Compound	Functional	Remark	Result
Ir3La in contact with a-Al2O3	DFT-r2SCAN	a learned potential made the glass	work function of the parted electrode 2.514 eV; unrelaxed work of separation 2.009 J/m²
LaSi2/Ge(100) Schottky junction	DFT-r2SCAN	-	interface energy 0.00 J/m²
InGaAs2(001) (P-4m2) [zincblende (100)] covered by PtGeSe(010) (Pca21)	r2SCAN+rVV10	-	work of separation 0.76 J/m²; shortest distance across 2.54 Å; interface dipole 0.55 eV
ML SnS2/NbSe2 interface	r2SCAN+rVV10 with HSE06 band edges	this method failed a lab check: a barrier's change between two contacts, against spectra	electron barrier 0.763 eV; hole barrier 1.70 eV